Computed values

Task: estimate the PBEsol result for FeNi4 (I4/m, no. 87).
Answer: volume per atom 10.5 Å3/atom